Simulation summary

[r2SCAN] amorphous InGaZnO4 (cooled at 3 K/ps), Ga atom (bonded to 5 O; 3.44 Å from the defect) at an O vacancy (charge 0; the missing O was bonded to 1 In and 2 Ga; nearest metals Ga at 1.7 Å, In at 1.9 Å, Ga at 2.4 Å, In at 3.3 Å and Ga at 3.4 Å) (remark: not checked against measurements; a learned potential made the glass; with the core hole its sign may differ): ΔEB(Ga 1s, initial state) with respect to the pristine-film Ga average = 0.15 eV, ΔEB(Ga 1s, initial state) with respect to the same site in the defect-free cell = 0.17 eV